Relaxed structures from a DFT study of an adlayer of atomic C on Al/Cu-terminated θ-CuAl2(101)

They can include metastable forms and reference structures, such as a clean host or a free molecule. Learned potentials proposed many of the starting structures, and made any amorphous part.

A slab (Al48CCu24), relaxed in rev-vdW-DF2 with the first 30 atoms held:
73
Lattice="12.0884 0 0 -3.0221 11.6434 0 0 0 20" pbc="T T F"
Al 3.979 2.763 6
Al 10.023 2.763 6
Al 0.957 6.644 6
Al 7.001 6.644 6
Al -2.065 10.525 6
Al 3.979 10.525 6
Cu 0 1.254 6.348
Cu 6.044 1.254 6.348
Cu 3.022 5.135 6.348
Cu 9.066 5.135 6.348
Cu 0 9.016 6.348
Cu 6.044 9.016 6.348
Al 0.957 3.626 6.696
Al 7.001 3.626 6.696
Al 3.979 7.507 6.696
Al 10.023 7.507 6.696
Al 0.957 11.388 6.696
Al 7.001 11.388 6.696
Al 2.065 1.235 7.896
Al 8.11 1.235 7.896
Al -0.957 5.116 7.896
Al 5.088 5.116 7.896
Al 2.065 8.997 7.896
Al 8.11 8.997 7.896
Cu 3.022 3.607 8.244
Cu 9.066 3.607 8.244
Cu 0 7.488 8.244
Cu 6.044 7.488 8.244
Cu 3.022 11.369 8.244
Cu 9.066 11.369 8.244
Al 5.061 2.087 8.579
Al 11.12 2.088 8.576
Al 8.114 5.97 8.576
Al -0.993 9.842 8.59
Al 5.049 9.853 8.554
Al 2.119 6.009 8.66
Al 0.977 3.585 9.749
Al 10.039 7.443 9.747
Al 6.98 11.309 9.728
Al 0.927 11.357 9.742
Al 7.032 3.491 9.754
Al 4.099 7.519 9.87
Cu 9.081 2.022 10.149
Cu 6.097 5.804 10.06
Cu 2.94 9.849 10.134
Cu 8.99 9.768 10.137
Cu 3.003 2.068 10.154
Cu 0.003 5.926 10.15
Al 7.008 0.537 10.44
Al 0.966 0.488 10.492
Al 4.014 4.39 10.503
Al 10.041 4.372 10.506
Al 0.963 8.244 10.537
Al 6.846 8.183 10.699
Al 5.046 1.98 11.624
Al 11.108 1.995 11.667
Al 8.071 5.837 11.67
Al 2.05 5.875 11.692
C 5.062 8.088 11.713
Al -1.019 9.75 11.652
Al 4.84 10.03 11.908
Cu 3.027 0.433 12.018
Cu 0.026 4.311 12.031
Cu 6.105 4.259 12.041
Cu 9.026 8.191 12.02
Cu 9.125 0.425 12.052
Cu 3.004 8.214 12.08
Al 1.686 2.548 12.341
Al -1.363 6.424 12.32
Al 1.651 10.319 12.342
Al 7.973 10.537 12.335
Al 7.716 2.466 12.355
Al 4.892 6.297 12.507

A slab (Al48CCu24), relaxed in rev-vdW-DF2 with the first 30 atoms held:
73
Lattice="12.0884 0 0 -3.0221 11.6434 0 0 0 20" pbc="T T F"
Al 3.979 2.763 6
Al 10.023 2.763 6
Al 0.957 6.644 6
Al 7.001 6.644 6
Al -2.065 10.525 6
Al 3.979 10.525 6
Cu 0 1.254 6.348
Cu 6.044 1.254 6.348
Cu 3.022 5.135 6.348
Cu 9.066 5.135 6.348
Cu 0 9.016 6.348
Cu 6.044 9.016 6.348
Al 0.957 3.626 6.696
Al 7.001 3.626 6.696
Al 3.979 7.507 6.696
Al 10.023 7.507 6.696
Al 0.957 11.388 6.696
Al 7.001 11.388 6.696
Al 2.065 1.235 7.896
Al 8.11 1.235 7.896
Al -0.957 5.116 7.896
Al 5.088 5.116 7.896
Al 2.065 8.997 7.896
Al 8.11 8.997 7.896
Cu 3.022 3.607 8.244
Cu 9.066 3.607 8.244
Cu 0 7.488 8.244
Cu 6.044 7.488 8.244
Cu 3.022 11.369 8.244
Cu 9.066 11.369 8.244
Al 5.06 2.086 8.583
Al 11.129 2.106 8.576
Al 8.099 5.947 8.575
Al 2.038 5.956 8.614
Al -0.973 9.853 8.601
Al 5.071 9.851 8.583
Al 7.004 3.537 9.731
Al 7.005 11.368 9.733
Al 0.965 3.585 9.761
Al 3.981 7.42 9.784
Al 10.021 7.474 9.762
Al 0.991 11.322 9.774
Cu 3.015 2.045 10.142
Cu 9.063 2.049 10.14
Cu 6.041 5.879 10.106
Cu -0.035 5.955 10.173
Cu 3.048 9.799 10.171
Cu 9.049 9.824 10.183
Al 7.058 8.233 10.328
Al 0.973 0.512 10.507
Al 7.021 0.518 10.509
Al 10.11 4.326 10.475
Al 3.973 4.42 10.526
Al 0.964 8.251 10.54
Al 5.048 2.046 11.634
Al 8.098 5.7 11.647
Al 11.114 1.989 11.662
Al 2.084 5.895 11.675
Al -1.045 9.744 11.68
Al 5.003 9.816 11.878
Cu 3.061 0.416 12.024
Cu 9.08 0.481 12.038
Cu 0.044 4.325 12.047
Cu 6.04 4.388 12.046
Cu 3.093 8.158 12.045
Cu 8.906 8.12 12.081
Al 1.693 2.534 12.331
Al 7.707 2.582 12.327
Al -1.399 6.413 12.333
C 6.618 8.557 12.257
Al 5.366 6.995 12.36
Al 1.636 10.222 12.386
Al 7.627 10.302 12.351

A slab (Al48CCu24), relaxed in rev-vdW-DF2 with the first 30 atoms held:
73
Lattice="12.0884 0 0 -3.0221 11.6434 0 0 0 20" pbc="T T F"
Al 3.979 2.763 6
Al 10.023 2.763 6
Al 0.957 6.644 6
Al 7.001 6.644 6
Al -2.065 10.525 6
Al 3.979 10.525 6
Cu 0 1.254 6.348
Cu 6.044 1.254 6.348
Cu 3.022 5.135 6.348
Cu 9.066 5.135 6.348
Cu 0 9.016 6.348
Cu 6.044 9.016 6.348
Al 0.957 3.626 6.696
Al 7.001 3.626 6.696
Al 3.979 7.507 6.696
Al 10.023 7.507 6.696
Al 0.957 11.388 6.696
Al 7.001 11.388 6.696
Al 2.065 1.235 7.896
Al 8.11 1.235 7.896
Al -0.957 5.116 7.896
Al 5.088 5.116 7.896
Al 2.065 8.997 7.896
Al 8.11 8.997 7.896
Cu 3.022 3.607 8.244
Cu 9.066 3.607 8.244
Cu 0 7.488 8.244
Cu 6.044 7.488 8.244
Cu 3.022 11.369 8.244
Cu 9.066 11.369 8.244
Al 1.969 5.926 8.513
Al 5.069 2.074 8.583
Al 11.12 2.087 8.575
Al 8.176 5.988 8.552
Al 5.065 9.843 8.594
Al -0.948 9.873 8.59
Al 7.036 3.512 9.746
Al 3.946 7.402 9.702
Al 0.969 3.577 9.77
Al 10.056 7.48 9.77
Al 7.022 11.309 9.753
Al 0.994 11.358 9.795
Cu 9.069 2.004 10.144
Cu -0.047 5.913 10.119
Cu 6.188 5.877 10.051
Cu 3.017 9.781 10.144
Cu 9.071 9.814 10.141
Cu 3.033 2.121 10.201
Al 1.012 0.502 10.489
Al 7.016 0.463 10.514
Al 10 4.347 10.54
Al 0.874 8.316 10.466
Al 7.063 8.264 10.473
Al 4.09 4.476 10.559
C 3.595 6.259 11.423
Al 5.089 2.064 11.626
Al 11.067 1.926 11.664
Al 8.097 5.941 11.72
Al 5.044 9.7 11.701
Al -1.012 9.805 11.685
Al 1.701 5.875 11.81
Cu 9.087 0.344 12.028
Cu 3.089 0.443 12.044
Cu 6.238 4.3 12.024
Cu 2.964 8.147 12.021
Cu 9.128 8.215 12.041
Cu -0.053 4.242 12.07
Al 7.75 2.421 12.375
Al 1.611 2.471 12.361
Al -1.339 6.403 12.362
Al 5.29 6.743 12.354
Al 1.641 10.216 12.361
Al 7.78 10.302 12.365

A slab (Al48C3Cu24), relaxed in rev-vdW-DF2 with the first 30 atoms held:
75
Lattice="12.0884 0 0 -3.0221 11.6434 0 0 0 20" pbc="T T F"
Al 3.979 2.763 6
Al 10.023 2.763 6
Al 0.957 6.644 6
Al 7.001 6.644 6
Al -2.065 10.525 6
Al 3.979 10.525 6
Cu 0 1.254 6.348
Cu 6.044 1.254 6.348
Cu 3.022 5.135 6.348
Cu 9.066 5.135 6.348
Cu 0 9.016 6.348
Cu 6.044 9.016 6.348
Al 0.957 3.626 6.696
Al 7.001 3.626 6.696
Al 3.979 7.507 6.696
Al 10.023 7.507 6.696
Al 0.957 11.388 6.696
Al 7.001 11.388 6.696
Al 2.065 1.235 7.896
Al 8.11 1.235 7.896
Al -0.957 5.116 7.896
Al 5.088 5.116 7.896
Al 2.065 8.997 7.896
Al 8.11 8.997 7.896
Cu 3.022 3.607 8.244
Cu 9.066 3.607 8.244
Cu 0 7.488 8.244
Cu 6.044 7.488 8.244
Cu 3.022 11.369 8.244
Cu 9.066 11.369 8.244
Al 5.037 9.845 8.519
Al -0.875 9.856 8.532
Al 5.067 2.118 8.598
Al 11.084 2.064 8.592
Al 2.067 5.955 8.552
Al 8.083 5.966 8.591
Al 0.947 3.517 9.738
Al 7.024 3.622 9.781
Al 10.084 7.324 9.765
Al 3.998 7.477 9.785
Al 6.986 11.237 9.773
Al 0.997 11.363 9.754
Cu 9.288 9.677 10.038
Cu 9.044 2.023 10.117
Cu 0.052 5.844 10.09
Cu 3.036 9.819 10.136
Cu 2.955 2.038 10.221
Cu 6.054 6.053 10.228
Al 1.127 8.151 10.306
Al 6.887 0.582 10.447
Al 4.114 4.339 10.45
Al 1.002 0.399 10.485
Al 10.064 4.426 10.507
Al 7.121 8.418 10.655
Al 8.166 5.967 11.632
C 6.619 10.177 11.635
Al 5.022 2.054 11.73
Al 2.074 5.646 11.656
Al 10.806 2.175 11.901
Al -0.855 9.698 11.877
Cu 3.159 0.402 12.036
Cu 8.893 0.389 11.995
Cu 0.029 4.337 12.045
Cu 9.332 8.139 12.029
Al 4.683 9.759 11.953
Cu 6.132 4.346 12.05
C 0.053 0.756 12.247
Cu 2.891 8.067 12.168
C 0.753 8.473 12.248
Al 7.689 2.497 12.349
Al 1.378 2.269 12.423
Al 4.625 6.335 12.359
Al -0.537 6.921 12.38
Al 1.727 10.267 12.431
Al 8.448 10.553 12.366

A slab (Al48C3Cu24), relaxed in rev-vdW-DF2 with the first 30 atoms held:
75
Lattice="12.0884 0 0 -3.0221 11.6434 0 0 0 20" pbc="T T F"
Al 3.979 2.763 6
Al 10.023 2.763 6
Al 0.957 6.644 6
Al 7.001 6.644 6
Al -2.065 10.525 6
Al 3.979 10.525 6
Cu 0 1.254 6.348
Cu 6.044 1.254 6.348
Cu 3.022 5.135 6.348
Cu 9.066 5.135 6.348
Cu 0 9.016 6.348
Cu 6.044 9.016 6.348
Al 0.957 3.626 6.696
Al 7.001 3.626 6.696
Al 3.979 7.507 6.696
Al 10.023 7.507 6.696
Al 0.957 11.388 6.696
Al 7.001 11.388 6.696
Al 2.065 1.235 7.896
Al 8.11 1.235 7.896
Al -0.957 5.116 7.896
Al 5.088 5.116 7.896
Al 2.065 8.997 7.896
Al 8.11 8.997 7.896
Cu 3.022 3.607 8.244
Cu 9.066 3.607 8.244
Cu 0 7.488 8.244
Cu 6.044 7.488 8.244
Cu 3.022 11.369 8.244
Cu 9.066 11.369 8.244
Al 8.067 5.966 8.541
Al -0.874 9.863 8.527
Al 5.023 9.855 8.519
Al 11.137 2.108 8.566
Al 2.034 5.965 8.564
Al 5.112 2.142 8.662
Al 10.04 7.321 9.715
Al 3.953 7.503 9.749
Al 0.979 3.558 9.759
Al 7.117 3.657 9.848
Al 7.006 11.214 9.77
Al 1.012 11.362 9.76
Cu 9.252 9.668 10.009
Cu 9.135 1.905 10.056
Cu -0.026 5.848 10.12
Cu 2.978 2.04 10.212
Cu 5.979 6.064 10.179
Cu 3.008 9.834 10.154
Al 1.018 0.403 10.432
Al 6.926 0.583 10.457
Al 4.007 4.386 10.505
Al 1.046 8.162 10.485
Al 9.903 4.309 10.646
Al 7.109 8.426 10.573
C 6.713 10.177 11.613
Al 5.025 2.062 11.735
C 8.096 4.185 11.66
Al 1.995 5.796 11.696
Al -0.879 9.624 11.668
Al 7.939 6.141 11.854
Al 4.792 9.731 11.861
Cu 3.131 0.371 12.032
Cu 8.936 0.377 12.019
Al 10.857 2.04 11.956
Cu -0.023 4.255 12.023
Cu 9.286 8.137 12.043
Cu 6.047 4.364 12.075
Cu 3.008 8.128 12.073
C 0.215 0.707 12.259
Al 1.437 2.297 12.406
Al 4.633 6.374 12.372
Al -1.009 6.541 12.367
Al 1.717 10.244 12.377
Al 8.523 10.546 12.364
Al 7.823 2.434 12.545

A slab (Al48C3Cu24), relaxed in rev-vdW-DF2 with the first 30 atoms held:
75
Lattice="12.0884 0 0 -3.0221 11.6434 0 0 0 20" pbc="T T F"
Al 3.979 2.763 6
Al 10.023 2.763 6
Al 0.957 6.644 6
Al 7.001 6.644 6
Al -2.065 10.525 6
Al 3.979 10.525 6
Cu 0 1.254 6.348
Cu 6.044 1.254 6.348
Cu 3.022 5.135 6.348
Cu 9.066 5.135 6.348
Cu 0 9.016 6.348
Cu 6.044 9.016 6.348
Al 0.957 3.626 6.696
Al 7.001 3.626 6.696
Al 3.979 7.507 6.696
Al 10.023 7.507 6.696
Al 0.957 11.388 6.696
Al 7.001 11.388 6.696
Al 2.065 1.235 7.896
Al 8.11 1.235 7.896
Al -0.957 5.116 7.896
Al 5.088 5.116 7.896
Al 2.065 8.997 7.896
Al 8.11 8.997 7.896
Cu 3.022 3.607 8.244
Cu 9.066 3.607 8.244
Cu 0 7.488 8.244
Cu 6.044 7.488 8.244
Cu 3.022 11.369 8.244
Cu 9.066 11.369 8.244
Al 4.98 2.046 8.524
Al 11.187 2.111 8.533
Al -0.884 9.848 8.535
Al 5.024 9.837 8.514
Al 2.075 5.997 8.569
Al 8.078 5.96 8.59
Al 6.955 3.588 9.699
Al 10.056 7.332 9.726
Al 7.009 11.215 9.748
Al 0.992 3.597 9.772
Al 4.013 7.505 9.801
Al 0.987 11.348 9.778
Cu 9.228 1.972 10.046
Cu 9.232 9.669 10.017
Cu 0.029 5.902 10.127
Cu 2.938 2.023 10.16
Cu 6.049 6.002 10.184
Cu 3.033 9.885 10.186
Al 3.896 4.501 10.43
Al 0.989 0.412 10.451
Al 6.968 0.68 10.543
Al 10.114 4.357 10.479
Al 1.083 8.205 10.479
Al 7.102 8.364 10.627
C 6.494 2.46 11.389
C 6.771 10.17 11.612
Al 1.994 5.888 11.746
Al 8.092 5.873 11.662
Al -0.91 9.567 11.669
Al 4.615 2.145 11.924
Al 4.81 9.87 11.887
Cu 9.064 0.429 11.97
Al 10.918 2.15 11.993
Cu 0.089 4.299 12.043
Cu 5.975 4.336 12.038
Cu 9.24 8.095 12.04
Cu 3.051 0.306 12.068
Cu 3.075 8.168 12.094
C 0.224 0.749 12.295
Al 8.208 2.845 12.325
Al 1.49 2.329 12.439
Al 4.641 6.332 12.402
Al -1.159 6.399 12.4
Al 1.681 10.212 12.395
Al 8.56 10.569 12.377

A slab (Al48C3Cu24), relaxed in rev-vdW-DF2 with the first 30 atoms held:
75
Lattice="12.0884 0 0 -3.0221 11.6434 0 0 0 20" pbc="T T F"
Al 3.979 2.763 6
Al 10.023 2.763 6
Al 0.957 6.644 6
Al 7.001 6.644 6
Al -2.065 10.525 6
Al 3.979 10.525 6
Cu 0 1.254 6.348
Cu 6.044 1.254 6.348
Cu 3.022 5.135 6.348
Cu 9.066 5.135 6.348
Cu 0 9.016 6.348
Cu 6.044 9.016 6.348
Al 0.957 3.626 6.696
Al 7.001 3.626 6.696
Al 3.979 7.507 6.696
Al 10.023 7.507 6.696
Al 0.957 11.388 6.696
Al 7.001 11.388 6.696
Al 2.065 1.235 7.896
Al 8.11 1.235 7.896
Al -0.957 5.116 7.896
Al 5.088 5.116 7.896
Al 2.065 8.997 7.896
Al 8.11 8.997 7.896
Cu 3.022 3.607 8.244
Cu 9.066 3.607 8.244
Cu 0 7.488 8.244
Cu 6.044 7.488 8.244
Cu 3.022 11.369 8.244
Cu 9.066 11.369 8.244
Al 5.161 2.107 8.528
Al 11.084 2.1 8.519
Al 2.043 5.939 8.572
Al 8.071 5.968 8.618
Al -0.97 9.848 8.579
Al 5.079 9.866 8.577
Al 3.975 7.457 9.742
Al 1 11.268 9.714
Al 0.932 3.499 9.783
Al 7.036 3.579 9.763
Al 10.017 7.476 9.765
Al 7.042 11.357 9.781
Cu 3.184 1.943 10.012
Cu 9.07 2.049 10.123
Cu -0.006 5.872 10.078
Cu 5.974 5.949 10.221
Cu 3.044 9.801 10.166
Cu 9.117 9.912 10.203
Al 1.061 8.224 10.346
Al 7.085 0.461 10.495
Al 4.062 4.284 10.453
Al 9.906 4.491 10.473
Al 7.02 8.29 10.505
Al 1.052 0.7 10.666
C 0.623 2.514 11.641
Al 5.16 1.911 11.665
Al 8.099 5.978 11.724
Al 5.037 9.743 11.701
Al 1.824 5.948 11.821
Al -1.013 9.853 11.794
Al 10.798 2.095 11.879
Cu 3.229 0.419 12.005
Cu 6.207 4.293 12.027
Cu -0.188 4.421 12.023
Cu 3.099 8.141 12.03
Cu 9.117 8.208 12.018
Cu 9.098 0.382 12.067
C 3.202 4.609 12.259
C 0.49 8.468 12.259
Al 7.774 2.481 12.369
Al 2.449 2.809 12.365
Al -0.828 6.954 12.364
Al 1.612 10.135 12.413
Al 7.686 10.22 12.395
Al 4.47 6.15 12.461

A slab (Al48C6Cu24), relaxed in rev-vdW-DF2 with the first 30 atoms held:
78
Lattice="12.0884 0 0 -3.0221 11.6434 0 0 0 20" pbc="T T F"
Al 3.979 2.763 6
Al 10.023 2.763 6
Al 0.957 6.644 6
Al 7.001 6.644 6
Al -2.065 10.525 6
Al 3.979 10.525 6
Cu 0 1.254 6.348
Cu 6.044 1.254 6.348
Cu 3.022 5.135 6.348
Cu 9.066 5.135 6.348
Cu 0 9.016 6.348
Cu 6.044 9.016 6.348
Al 0.957 3.626 6.696
Al 7.001 3.626 6.696
Al 3.979 7.507 6.696
Al 10.023 7.507 6.696
Al 0.957 11.388 6.696
Al 7.001 11.388 6.696
Al 2.065 1.235 7.896
Al 8.11 1.235 7.896
Al -0.957 5.116 7.896
Al 5.088 5.116 7.896
Al 2.065 8.997 7.896
Al 8.11 8.997 7.896
Cu 3.022 3.607 8.244
Cu 9.066 3.607 8.244
Cu 0 7.488 8.244
Cu 6.044 7.488 8.244
Cu 3.022 11.369 8.244
Cu 9.066 11.369 8.244
Al 5.025 2.079 8.514
Al 11.161 2.057 8.512
Al -0.866 9.853 8.523
Al 5.081 9.931 8.502
Al 2.001 5.904 8.616
Al 8.06 5.929 8.592
Al 0.924 3.493 9.716
Al 10.066 7.342 9.723
Al 6.947 3.538 9.767
Al 4.083 7.684 9.757
Al 7.064 11.172 9.781
Al 0.988 11.387 9.782
Cu 9.233 1.89 10.025
Cu 9.277 9.632 9.998
Cu 2.981 2.05 10.161
Cu -0.114 5.803 10.166
Cu 6.035 6.042 10.199
Cu 3.108 9.988 10.191
Al 1.165 0.3 10.328
Al 3.68 4.535 10.394
Al 1.361 8.073 10.361
Al 10.054 4.215 10.494
Al 6.993 0.744 10.633
C 2.738 6.375 10.564
Al 7.121 8.428 10.691
C 6.489 2.493 11.62
C 6.797 10.204 11.679
Al 7.884 5.998 11.768
Al 11.176 1.918 11.868
Cu 5.619 4.306 11.871
Cu 9.178 0.443 12.036
Al 4.578 1.985 11.995
Cu 9.293 8.082 11.995
Al 4.816 9.89 11.988
Cu 0.181 4.243 12.058
C 0.595 0.581 12.23
Al 4.314 6.397 12.214
Cu 2.838 0.155 12.258
C 9.133 4.553 12.274
Al 1.494 6.347 12.328
C 1.052 8.333 12.345
Al 1.696 10.293 12.265
Al 8.685 10.495 12.343
Al 1.651 2.349 12.379
Al 8.328 2.762 12.374
Al 10.5 6.011 12.489
Al -0.733 9.154 12.458
Cu 3.093 8.383 12.843

A slab (Al48C6Cu24), relaxed in rev-vdW-DF2 with the first 30 atoms held:
78
Lattice="12.0884 0 0 -3.0221 11.6434 0 0 0 20" pbc="T T F"
Al 3.979 2.763 6
Al 10.023 2.763 6
Al 0.957 6.644 6
Al 7.001 6.644 6
Al -2.065 10.525 6
Al 3.979 10.525 6
Cu 0 1.254 6.348
Cu 6.044 1.254 6.348
Cu 3.022 5.135 6.348
Cu 9.066 5.135 6.348
Cu 0 9.016 6.348
Cu 6.044 9.016 6.348
Al 0.957 3.626 6.696
Al 7.001 3.626 6.696
Al 3.979 7.507 6.696
Al 10.023 7.507 6.696
Al 0.957 11.388 6.696
Al 7.001 11.388 6.696
Al 2.065 1.235 7.896
Al 8.11 1.235 7.896
Al -0.957 5.116 7.896
Al 5.088 5.116 7.896
Al 2.065 8.997 7.896
Al 8.11 8.997 7.896
Cu 3.022 3.607 8.244
Cu 9.066 3.607 8.244
Cu 0 7.488 8.244
Cu 6.044 7.488 8.244
Cu 3.022 11.369 8.244
Cu 9.066 11.369 8.244
Al 5.039 2.093 8.513
Al 11.188 2.061 8.505
Al 1.996 5.895 8.557
Al 8.134 5.977 8.572
Al -0.984 9.809 8.575
Al 5.027 9.814 8.562
Al 0.946 3.481 9.728
Al 7.025 11.176 9.734
Al 6.991 3.445 9.772
Al 10.082 7.42 9.77
Al 0.96 11.395 9.75
Cu 9.271 1.885 10.024
Cu 6.151 5.831 10.055
Al 4.225 7.646 10.148
Cu 9.003 9.646 10.116
Cu 3.052 2.118 10.173
Cu -0.119 5.815 10.162
Cu 3.047 10.007 10.168
Al 1.233 0.252 10.305
Al 1.405 8.048 10.35
C 2.647 6.36 10.434
Al 10.085 4.198 10.464
Al 3.796 4.681 10.459
Al 7.109 0.707 10.63
Al 6.929 8.2 10.895
C 6.611 2.413 11.669
Al 11.294 1.858 11.823
Cu 5.782 4.253 11.935
Cu 9.378 0.377 12.019
Al 4.676 1.94 11.97
Al 7.858 5.888 11.99
C 5.136 8.171 11.97
Al 4.913 10.118 11.979
Cu 0.179 4.234 12.066
Cu 9.2 8.171 12.085
C 0.8 0.611 12.219
Al 1.605 6.249 12.243
Cu 2.884 0.13 12.277
C 9.274 4.534 12.276
Al 1.718 10.244 12.262
Al 1.763 2.41 12.355
Al 8.466 2.734 12.376
Al -1.55 6.09 12.385
C 1.183 8.253 12.398
Al 8.575 10.731 12.385
Cu 3.22 8.295 12.642
Al -0.655 8.993 12.579
Al 5.14 6.383 12.765

A slab (Al48C6Cu24), relaxed in rev-vdW-DF2 with the first 30 atoms held:
78
Lattice="12.0884 0 0 -3.0221 11.6434 0 0 0 20" pbc="T T F"
Al 3.979 2.763 6
Al 10.023 2.763 6
Al 0.957 6.644 6
Al 7.001 6.644 6
Al -2.065 10.525 6
Al 3.979 10.525 6
Cu 0 1.254 6.348
Cu 6.044 1.254 6.348
Cu 3.022 5.135 6.348
Cu 9.066 5.135 6.348
Cu 0 9.016 6.348
Cu 6.044 9.016 6.348
Al 0.957 3.626 6.696
Al 7.001 3.626 6.696
Al 3.979 7.507 6.696
Al 10.023 7.507 6.696
Al 0.957 11.388 6.696
Al 7.001 11.388 6.696
Al 2.065 1.235 7.896
Al 8.11 1.235 7.896
Al -0.957 5.116 7.896
Al 5.088 5.116 7.896
Al 2.065 8.997 7.896
Al 8.11 8.997 7.896
Cu 3.022 3.607 8.244
Cu 9.066 3.607 8.244
Cu 0 7.488 8.244
Cu 6.044 7.488 8.244
Cu 3.022 11.369 8.244
Cu 9.066 11.369 8.244
Al 2.178 5.978 8.454
Al 8.077 5.991 8.51
Al -0.902 9.854 8.525
Al 11.008 1.974 8.59
Al 5.062 2.126 8.575
Al 5.006 9.793 8.562
Al 0.877 3.406 9.66
Al 10.054 7.366 9.726
Al 0.956 11.394 9.701
Al 7.021 3.609 9.751
Al 6.959 11.182 9.851
Cu 0.25 5.753 10.01
Cu 6.113 5.944 10.084
Cu 9.273 9.713 10.064
Cu 2.975 9.892 10.12
Cu 2.941 2.116 10.214
Cu 9.033 2.102 10.176
Al 4.219 7.64 10.298
Al 6.831 0.678 10.435
Al 3.95 4.589 10.38
C 2.665 6.245 10.398
Al 1.399 7.952 10.405
Al 0.984 0.456 10.463
Al 10.146 4.537 10.595
C 9.79 6.338 11.527
Al 4.904 2.152 11.713
Al 7.841 6.03 11.827
C 6.568 10.437 11.752
Al 10.86 2.178 11.904
Al 6.631 8.447 11.946
Al -0.879 9.654 11.856
Cu 3.119 0.378 11.984
Cu 0.134 4.253 12.014
Cu 5.987 4.389 12.019
Al 4.552 10.03 12.016
Cu 8.796 0.577 12.11
Cu 9.128 8.229 12.084
C 0.146 0.796 12.282
Al 2.054 5.624 12.27
Al -0.499 6.702 12.315
C 4.694 8.082 12.345
C 0.667 8.347 12.251
Al 1.659 10.245 12.279
Al 1.486 2.28 12.436
Al 7.574 2.613 12.385
Al 8.434 10.652 12.37
Cu 2.684 8.068 12.782
Al 4.66 6.208 12.872

A slab (Al48C6Cu24), relaxed in rev-vdW-DF2 with the first 30 atoms held:
78
Lattice="12.0884 0 0 -3.0221 11.6434 0 0 0 20" pbc="T T F"
Al 3.979 2.763 6
Al 10.023 2.763 6
Al 0.957 6.644 6
Al 7.001 6.644 6
Al -2.065 10.525 6
Al 3.979 10.525 6
Cu 0 1.254 6.348
Cu 6.044 1.254 6.348
Cu 3.022 5.135 6.348
Cu 9.066 5.135 6.348
Cu 0 9.016 6.348
Cu 6.044 9.016 6.348
Al 0.957 3.626 6.696
Al 7.001 3.626 6.696
Al 3.979 7.507 6.696
Al 10.023 7.507 6.696
Al 0.957 11.388 6.696
Al 7.001 11.388 6.696
Al 2.065 1.235 7.896
Al 8.11 1.235 7.896
Al -0.957 5.116 7.896
Al 5.088 5.116 7.896
Al 2.065 8.997 7.896
Al 8.11 8.997 7.896
Cu 3.022 3.607 8.244
Cu 9.066 3.607 8.244
Cu 0 7.488 8.244
Cu 6.044 7.488 8.244
Cu 3.022 11.369 8.244
Cu 9.066 11.369 8.244
Al 1.989 5.912 8.442
Al 11.116 2.05 8.538
Al 4.99 2.076 8.55
Al -0.861 9.858 8.514
Al 5.04 9.876 8.515
Al 8.115 5.98 8.607
Al 0.91 3.472 9.735
Al 6.961 3.629 9.749
Al 0.967 11.377 9.749
Al 10.131 7.323 9.781
Al 4.033 7.58 9.808
Al 7.029 11.195 9.771
Cu 9.316 9.662 10.035
Cu 2.905 2.029 10.143
Cu 9.16 1.979 10.058
Cu 0.07 5.804 10.119
Cu 6.092 6.091 10.214
Cu 3.043 9.904 10.199
Al 3.839 4.72 10.292
C 2.485 6.299 10.395
Al 1.301 8.004 10.366
Al 0.984 0.405 10.476
Al 10.088 4.377 10.544
Al 6.87 0.716 10.568
Al 7.183 8.403 10.682
C 6.292 2.481 11.372
Al 8.164 5.953 11.724
C 6.708 10.158 11.657
Al -0.834 9.677 11.836
Al 4.748 9.815 11.903
Cu 3.116 0.449 12.046
Cu 9.011 0.402 11.959
Al 10.85 2.184 12.006
Al 4.407 2.578 12.09
Cu 0.04 4.355 12.114
Cu 9.372 8.101 12.051
Cu 6.2 4.46 12.156
C 0.778 8.481 12.24
C 0.124 0.76 12.279
Al 8.066 2.707 12.307
C 4.061 4.526 12.316
Al 2.221 5.415 12.275
Al 1.42 2.312 12.416
Al -0.458 6.908 12.44
Cu 2.962 8.114 12.395
Al 1.683 10.294 12.371
Al 8.53 10.547 12.387
Al 4.778 6.434 12.45

A slab (Al48C9Cu24), relaxed in rev-vdW-DF2 with the first 30 atoms held:
81
Lattice="12.0884 0 0 -3.0221 11.6434 0 0 0 20" pbc="T T F"
Al 3.979 2.763 6
Al 10.023 2.763 6
Al 0.957 6.644 6
Al 7.001 6.644 6
Al -2.065 10.525 6
Al 3.979 10.525 6
Cu 0 1.254 6.348
Cu 6.044 1.254 6.348
Cu 3.022 5.135 6.348
Cu 9.066 5.135 6.348
Cu 0 9.016 6.348
Cu 6.044 9.016 6.348
Al 0.957 3.626 6.696
Al 7.001 3.626 6.696
Al 3.979 7.507 6.696
Al 10.023 7.507 6.696
Al 0.957 11.388 6.696
Al 7.001 11.388 6.696
Al 2.065 1.235 7.896
Al 8.11 1.235 7.896
Al -0.957 5.116 7.896
Al 5.088 5.116 7.896
Al 2.065 8.997 7.896
Al 8.11 8.997 7.896
Cu 3.022 3.607 8.244
Cu 9.066 3.607 8.244
Cu 0 7.488 8.244
Cu 6.044 7.488 8.244
Cu 3.022 11.369 8.244
Cu 9.066 11.369 8.244
Al 5.037 2.066 8.523
Al 11.202 2.08 8.509
Al 1.974 5.892 8.487
Al -0.943 9.816 8.505
Al 8.11 5.99 8.585
Al 4.999 9.782 8.552
Al 6.941 3.628 9.691
Al 0.874 11.379 9.655
Al 1.01 3.451 9.845
Al 10.091 7.336 9.783
Al 7.001 11.036 9.848
Cu 9.284 1.879 9.994
Cu 9.27 9.67 10.048
Cu -0.058 5.766 10.144
Cu 6.096 5.938 10.081
Cu 3.099 2.039 10.175
Al 4.263 7.707 10.226
Cu 2.99 9.947 10.162
C 2.646 6.436 10.289
Al 1.368 8.004 10.336
Al 0.941 0.587 10.354
Al 3.827 4.761 10.35
Al 7.155 0.76 10.511
Al 10.26 4.087 10.632
C 6.608 2.525 11.4
Al 8.132 5.987 11.505
Al 6.823 8.419 11.812
Al -0.856 9.623 11.805
C 6.711 10.439 11.87
C 3.238 11.197 11.876
Al 5.072 1.296 11.951
C 9.95 2.607 12.041
Cu 9.578 0.712 12.116
Cu 9.339 8.098 12.065
Cu 2.756 0.483 12.219
Cu 0.31 4.484 12.206
Al 2.209 5.911 12.188
C 0.868 8.505 12.249
Al 4.798 10.076 12.224
C 0.697 0.439 12.324
Al 8.186 3.389 12.275
C 4.823 8.081 12.289
Al 2.548 3.106 12.423
Cu 5.461 3.723 12.415
Al 5.161 6.168 12.433
Al 1.509 10.403 12.403
Al 8.62 10.501 12.405
Al -0.248 2.149 12.462
C 3.771 4.709 12.478
Al -0.471 6.962 12.467
Cu 2.858 8.274 12.644
